Simulation summary

According to GGA-PBEsol, HfTiSi (space group P63/mmc, No. 194) ((0001) biaxial strain, ε = +2.4%) has a cell volume per atom of 17 A^3/atom.

At the GGA-PBEsol level, NiPtSi2 (space group Pmc21, No. 26) (+3% [100]/[010] shear strain) shows an average nearest-neighbor distance of 2.312 angstrom, a shortest Si nearest-neighbour distance of 2.285 angstrom and a distance from silicon to the furthest atom in its first coordination sphere of 2.787 angstrom.

According to mBJ, Li2SbOF5 (space group P31) has a calculated minimum direct band gap of 4.604 eV.

According to GGA-PBEsol, ordered Mg0.75Zn0.25O (space group P-6m2, No. 187) has an ε(0) of 9.

According to GGA-PBE, Ga3NO3 (space group R-3m, No. 166) has a calculated bandgap energy of 1.7 eV.

At the r²SCAN level, β-GaCo ((001) biaxial strain, ε_∥ = -4.5%, ε_⊥ = 0) (remark: doubtful: differences from other cells or methods may come from unequal k-meshes, smearings or other settings; without LO-TO splitting) shows a highest optical phonon frequency at Γ of 304 cm⁻¹.

At the LDA level, ordered Al0.75In0.25N (space group Cmmm, No. 65) shows a cell volume per atom of 9 A^3/atom.

According to GGA-PBE, ordered ScIn0.5Al0.5O3 (space group R3, No. 146) (R3 ordering, 100% unlike pairs) has a calculated bandgap energy of 3.6 eV.

According to AM05, SnTi5N6 (space group C2/m, No. 12) has a density of states within about 0.4 eV of the Fermi energy of 0.458 states/eV per atom.

According to EAM (force field), TaW (space group Cmmm) (+1.5% uniaxial strain along [100]) (remark: without LO-TO splitting) has a highest optical phonon frequency at Γ of 197 cm⁻¹.

At the GGA-PBE level, ordered In0.5Ga0.5 (space group Pm-3m, No. 221) shows a density of states within about 0.2 eV of the Fermi energy of 0.450 states/eV per atom and a mean carrier speed at the Fermi energy of 13.42 10⁵ m/s.

In experiments on In2S3 (β, I41/amd), the smallest direct gap is 2.03 eV (300 K, optical). At the PBE0 level, epsilon-In2S3 shows a calculated minimum direct band gap of 2.072 eV.

At the r2SCAN+D3(BJ) level, WSTe (space group R3m, No. 160) shows a calculated density of 8.974 g/cc, an average nearest-neighbor distance of 2.521 angstrom, a lattice constant a of 3.344 angstrom, a c-axis lattice parameter of 19.68 angstrom and an average distance from the W site to its 3 nearest neighbors of 2.427 angstrom.

According to MACE-MPA-0 (machine-learned potential), Ba2AsTaO6 (space group Fm-3m, No. 225) has a lowest optical phonon frequency at Γ (imaginary shown as negative) of -192.4 cm⁻¹.

At the GGA-PBE level, Al2BiLaO6 (space group R32, No. 155) shows a lattice constant a of 5.413 angstrom, a c-axis lattice parameter of 13.14 angstrom, a calculated density of 7.438 g/cc, an average nearest-neighbor distance of 2.028 angstrom, a shortest Al nearest-neighbour distance of 1.922 angstrom and a distance from aluminum to the furthest atom in its first coordination sphere of 1.933 angstrom.

According to LDA, ordered In0.75Ga0.25Se0.5S0.5 (space group P3m1, No. 156) ((0001) biaxial strain, ε = +3%) has a strain energy per atom of 11.78 meV/atom and an average of the two in-plane principal stresses (tension taken as positive) of 2.389 GPa.

According to GGA-PBE, Mn2RbKO3 (space group R-3m, No. 166) (at p = 3 GPa) (remark: doubtful) has a largest local spin magnetic moment μ_spin of 3.061 Bohr magnetons.

According to GGA-PBE, an atomically thin sheet of GeSe has a conduction band minimum below the vacuum level of 4.2 eV.

At the MACE-MPA-0 (machine-learned potential) level, Ga2Sc3YN6 (space group P3m1, No. 156) shows a cell volume per atom of 11 A^3/atom.

At the HSE06 level, ScZnGaO4 (space group R3m) shows a calculated bandgap energy of 3.4 eV.

At the LDA level, GaAsP2S6 (space group R3) shows a m_e* of 0.97 m_0.

At the RPBE level, InTaScC (space group P-6m2, No. 187) (P-6m2 ordering, 0% unlike pairs) (remark: doubtful: it includes the strain energy of another functional's geometry) shows an E − E(P-6m2 order, 33% unlike pairs) of 82.45 meV/atom.

At the GGA-PBEsol level, ordered AlP0.4As0.6 (space group R3m, No. 160) shows a m_e* of 0.32 m_0.

At the LDA level, TiMnO3 (space group Imma, No. 74) (remark: not the ground state) shows a magnetic moment per atom of 1.0 μB/atom.

According to HSE06, MgPbSSe (space group Pmm2, No. 25) has a calculated minimum direct band gap of 2.445 eV.

According to LDA, ScTi6W (space group P-6m2) has a density of states within about 0.2 eV of the Fermi energy of 1.299 states/eV per atom.

According to GGA-PBE, an atomically thin sheet of ordered WSe1.5Te0.5 (both in-plane lattice constants changed by +3.2%) (remark: doubtful) has an ionization potential (IP) of 4.9 eV.

According to MACE-MPA-0 (machine-learned potential), Mn2NdSi2 (space group I4/mmm, No. 139) (+0.75% [110] uniaxial strain) has a strain energy per atom of 0.478 meV/atom and a longitudinal stress in uniaxial tension (+) or compression (−) of 1.211 GPa.

According to rSCAN, V3HfSi8 (space group Amm2, No. 38) (-1.5% [001] uniaxial strain) has a calculated bandgap energy of 0.0 eV.

At the GGA-PBEsol level, ordered PbCl0.4Br1.6 (space group P4/n, No. 85) (using the Ba5Cl2Br8 cell parameters) (remark: without LO-TO splitting) shows a highest optical phonon frequency at Γ of 147 cm⁻¹.

According to PET-OMat-S (machine-learned potential), ordered Sn0.5Ge0.5 (space group F-43m, No. 216) (at p = 6 GPa) (remark: without LO-TO splitting) has a highest optical phonon frequency at Γ of 250 cm⁻¹.

According to GGA-PBEsol, Sn4Au2NiPd (space group P-3m1, No. 164) has a cell volume per atom of 20 A^3/atom.